Formula, Space group, Case, Method, Remark, Result
zinc-blende InSb, F-43m, "interstitial Ti, with the pure elements as reservoirs", HSE06, an unsure finite-size correction; a lower state may be missing; a hybrid suits this metal reservoir poorly; not checked against measurements, "defect formation energy with E_F halfway between the VBM and CBM 0.77 eV; preferred defect charge q with the electron chemical potential at mid-gap 2 e; defect formation energy ΔH_D,q (q = +2, E_F = E_V) 0.41 eV; defect formation energy ΔH_D,q (q = +1, E_F = E_V) 0.68 eV"
GaN, -, "point defect Ag_Ga, using elemental reference phases for the atomic chemical potentials", HSE06, not checked against measurements, "defect formation energy with E_F halfway between the VBM and CBM 6.21 eV; preferred defect charge q with the electron chemical potential at mid-gap -1 e; defect formation energy ΔH_D,q (q = +1, E_F = E_V) 5.90 eV; defect formation energy ΔH_D,q (q = 0, E_F = E_V) 6.59 eV; defect formation energy ΔH_D,q (q = -1, E_F = E_V) 7.82 eV; defect formation energy ΔH_D,q (q = -2, E_F = E_V) 9.65 eV"
zinc-blende CdS, F4̄3m, "point defect O_S, using elemental reference phases for the atomic chemical potentials", r²SCAN with HSE06 band edges, not checked against measurements, defect formation energy with E_F halfway between the VBM and CBM -0.31 eV; preferred defect charge q with the electron chemical potential at mid-gap 0.00 e
tetragonal PbTiO₃, -, "point defect Nb_Ti, using elemental reference phases for the atomic chemical potentials", HSE06, a hybrid suits this metal reservoir poorly; not checked against measurements, "defect formation energy with E_F halfway between the VBM and CBM 0.75 eV; preferred defect charge q with the electron chemical potential at mid-gap 1 e; defect formation energy ΔH_D,q (q = +1, E_F = E_V) -0.82 eV; defect formation energy ΔH_D,q (q = 0, E_F = E_V) 1.99 eV"
o-HfO₂, Pca2₁, "point defect Niᵢ, using elemental reference phases for the atomic chemical potentials", HSE06, a lower state may be missing; a hybrid suits this metal reservoir poorly; not checked against measurements, "defect formation energy with E_F halfway between the VBM and CBM 2.65 eV; preferred defect charge q with the electron chemical potential at mid-gap 1 e; defect formation energy ΔH_D,q (q = +4, E_F = E_V) -4.10 eV; defect formation energy ΔH_D,q (q = +3, E_F = E_V) -3.82 eV; defect formation energy ΔH_D,q (q = +2, E_F = E_V) -3.11 eV; defect formation energy ΔH_D,q (q = +1, E_F = E_V) -0.39 eV"
AlAs, -, "point defect Be_Al, using elemental reference phases for the atomic chemical potentials", r²SCAN with HSE06 band edges, not checked against measurements, defect formation energy with E_F halfway between the VBM and CBM 0.96 eV; preferred defect charge q with the electron chemical potential at mid-gap -1 e
cubic BAs, F4̄3m, "point defect S_As, using elemental reference phases for the atomic chemical potentials", r²SCAN with HSE06 band edges, not checked against measurements, defect formation energy with E_F halfway between the VBM and CBM 1.04 eV; preferred defect charge q with the electron chemical potential at mid-gap 1 e
YAG (Y₃Al₅O₁₂), -, "point defect Mg_Y, using elemental reference phases for the atomic chemical potentials", rev-vdW-DF2 with HSE06 band edges, not checked against measurements, defect formation energy with E_F halfway between the VBM and CBM 3.82 eV; preferred defect charge q with the electron chemical potential at mid-gap -1 e
ScAl₇N₈, Cm, "point defect Ru_Sc, atomically ordered alloy, each species in equilibrium with its pure elemental phase", rev-vdW-DF2 with HSE06 band edges, not checked against measurements, defect formation energy with E_F halfway between the VBM and CBM 6.08 eV; preferred defect charge q with the electron chemical potential at mid-gap 1 e
Ta3N5, Cmcm, "interstitial Li, with the pure elements as reservoirs", rev-vdW-DF2 with HSE06 band edges, a lower state may be missing; not checked against measurements, defect formation energy with E_F halfway between the VBM and CBM -2.03 eV; preferred defect charge q with the electron chemical potential at mid-gap 1 e
monoclinic ZrO₂, -, "point defect Ptᵢ, using elemental reference phases for the atomic chemical potentials", HSE06, a lower state may be missing; a hybrid suits this metal reservoir poorly; not checked against measurements, "defect formation energy with E_F halfway between the VBM and CBM 3.24 eV; preferred defect charge q with the electron chemical potential at mid-gap 2 e; defect formation energy ΔH_D,q (q = +2, E_F = E_V) -2.02 eV; defect formation energy ΔH_D,q (q = 0, E_F = E_V) 4.87 eV"
rhombohedral MoS₂, -, "point defect Ta_Mo, using elemental reference phases for the atomic chemical potentials", rev-vdW-DF2 with HSE06 band edges, not checked against measurements, defect formation energy with E_F halfway between the VBM and CBM -1.06 eV; preferred defect charge q with the electron chemical potential at mid-gap -1 e
rhombohedral Sb₂Te₃, R3̄m, "point defect Si_Sb, using elemental reference phases for the atomic chemical potentials", HSE06, an unsure finite-size correction; not checked against measurements, "defect formation energy with E_F halfway between the VBM and CBM 0.54 eV; preferred defect charge q with the electron chemical potential at mid-gap -1 e; defect formation energy ΔH_D,q (q = -1, E_F = E_V) 0.76 eV"
2H-WSe₂, P6₃/mmc, "point defect Pb_W, using elemental reference phases for the atomic chemical potentials", HSE06, a hybrid suits this metal reservoir poorly; not checked against measurements, "defect formation energy with E_F halfway between the VBM and CBM 5.45 eV; preferred defect charge q with the electron chemical potential at mid-gap -1 e; defect formation energy ΔH_D,q (q = 0, E_F = E_V) 5.60 eV; defect formation energy ΔH_D,q (q = -1, E_F = E_V) 6.21 eV; defect formation energy ΔH_D,q (q = -2, E_F = E_V) 7.33 eV"
ZnInGaO₄, R3m, "point defect Ba_In, using elemental reference phases for the atomic chemical potentials", HSE06, not checked against measurements, "defect formation energy with E_F halfway between the VBM and CBM 0.76 eV; preferred defect charge q with the electron chemical potential at mid-gap -1 e; defect formation energy ΔH_D,q (q = 0, E_F = E_V) 1.96 eV; defect formation energy ΔH_D,q (q = -1, E_F = E_V) 2.28 eV"
ZnO, -, "point defect As_O, using elemental reference phases for the atomic chemical potentials", r²SCAN with HSE06 band edges, not checked against measurements, defect formation energy with E_F halfway between the VBM and CBM 5.40 eV; preferred defect charge q with the electron chemical potential at mid-gap 1 e
beta-Si3N4, P63/m, "C on N's site, on the 2c site with 3 Si neighbours at a mean 1.73 Å, with the pure elements as reservoirs", r²SCAN with HSE06 band edges, not checked against measurements, defect formation energy with E_F halfway between the VBM and CBM 3.34 eV; preferred defect charge q with the electron chemical potential at mid-gap -1 e
fluorite CaF₂, -, "point defect Clᵢ, using elemental reference phases for the atomic chemical potentials", rev-vdW-DF2 with HSE06 band edges, a lower state may be missing; not checked against measurements, defect formation energy with E_F halfway between the VBM and CBM 1.64 eV; preferred defect charge q with the electron chemical potential at mid-gap -1 e
wurtzite CdSe, P63mc, "interstitial H, with the pure elements as reservoirs", r²SCAN+rVV10 with HSE06 band edges, not checked against measurements, defect formation energy with E_F halfway between the VBM and CBM 0.68 eV; preferred defect charge q with the electron chemical potential at mid-gap 1 e
InN, -, "point defect C_N, using elemental reference phases for the atomic chemical potentials", r²SCAN with HSE06 band edges, an unsure finite-size correction; not checked against measurements, defect formation energy with E_F halfway between the VBM and CBM 3.38 eV; preferred defect charge q with the electron chemical potential at mid-gap 0.00 e
α-GeSe, Pnma, "point defect Nᵢ, using elemental reference phases for the atomic chemical potentials", rev-vdW-DF2 with HSE06 band edges, a lower state may be missing; not checked against measurements, defect formation energy with E_F halfway between the VBM and CBM 1.87 eV; preferred defect charge q with the electron chemical potential at mid-gap -1 e
cubic ZnS, -, "point defect As_S, using elemental reference phases for the atomic chemical potentials", rev-vdW-DF2 with HSE06 band edges, not checked against measurements, defect formation energy with E_F halfway between the VBM and CBM 2.26 eV; preferred defect charge q with the electron chemical potential at mid-gap -1 e
tetragonal BaTiO3, P4mm, "H on O's site, on the 1b site with 2 Ti neighbours at a mean 2.05 Å, with the pure elements as reservoirs", rev-vdW-DF2 with HSE06 band edges, the perfect host is probably unstable at 0 K; not checked against measurements, defect formation energy with E_F halfway between the VBM and CBM 3.00 eV; preferred defect charge q with the electron chemical potential at mid-gap 1 e
romarchite (SnO), -, "point defect Bᵢ, using elemental reference phases for the atomic chemical potentials", r²SCAN+rVV10 with HSE06 band edges, an unsure finite-size correction; a lower state may be missing; not checked against measurements, defect formation energy with E_F halfway between the VBM and CBM 1.47 eV; preferred defect charge q with the electron chemical potential at mid-gap 1 e
argutite (GeO₂), -, "point defect Hf_Ge, using elemental reference phases for the atomic chemical potentials", HSE06, a hybrid suits this metal reservoir poorly; not checked against measurements, "defect formation energy with E_F halfway between the VBM and CBM -4.60 eV; preferred defect charge q with the electron chemical potential at mid-gap 0.00 e; defect formation energy ΔH_D,q (q = 0, E_F = E_V) -4.60 eV"
wurtzite aluminium nitride, -, "Bi at the Al position, μi = μi(pure element) for every species", rev-vdW-DF2 with HSE06 band edges, not checked against measurements, defect formation energy with E_F halfway between the VBM and CBM 7.38 eV; preferred defect charge q with the electron chemical potential at mid-gap 0.00 e
HfZrO₄, P1̄, "point defect Ta_Hf, atomically ordered alloy, each species in equilibrium with its pure elemental phase", r²SCAN with HSE06 band edges, not checked against measurements, defect formation energy with E_F halfway between the VBM and CBM 1.54 eV; preferred defect charge q with the electron chemical potential at mid-gap 1 e
MgO, -, "point defect Re_Mg, using elemental reference phases for the atomic chemical potentials", rev-vdW-DF2 with HSE06 band edges, not checked against measurements, defect formation energy with E_F halfway between the VBM and CBM 6.24 eV; preferred defect charge q with the electron chemical potential at mid-gap 2 e
β-MoSi₂, -, "point defect Liᵢ, using elemental reference phases for the atomic chemical potentials", HSE06, an unsure finite-size correction; a lower state may be missing; not checked against measurements, "defect formation energy with E_F halfway between the VBM and CBM 4.33 eV; preferred defect charge q with the electron chemical potential at mid-gap 1 e; defect formation energy ΔH_D,q (q = +1, E_F = E_V) 4.06 eV"
As₂Se₃, C2/m, "point defect C_Se, 4i site, CN = 3 (As), d_avg = 2.64 Å, each μ equal to that of the pure element", r²SCAN+rVV10 with HSE06 band edges, a lower state may be missing; not checked against measurements, defect formation energy with E_F halfway between the VBM and CBM 3.37 eV; preferred defect charge q with the electron chemical potential at mid-gap -2 e
ZnTe, -, "point defect Cr_Zn, using elemental reference phases for the atomic chemical potentials", r²SCAN+rVV10 with HSE06 band edges, not checked against measurements, defect formation energy with E_F halfway between the VBM and CBM 1.20 eV; preferred defect charge q with the electron chemical potential at mid-gap 0.00 e
2H-WS₂, -, "point defect Hᵢ, using elemental reference phases for the atomic chemical potentials", rev-vdW-DF2 with HSE06 band edges, not checked against measurements, defect formation energy with E_F halfway between the VBM and CBM 1.67 eV; preferred defect charge q with the electron chemical potential at mid-gap 1 e